* ullmannite-type PdSbS: DFT (LDA) N(E) within ~0.4 eV of E$_{F}$ 0.402 states/eV per atom